Calculated properties

Nb3Te2 (space group I4/mmm) | LDA | net magnetic moment μ 0.0 μB per atom
RuSc2Zn3 (10-11) surface (space group R-3m) | r²SCAN | E_surf 1.6 J/m^2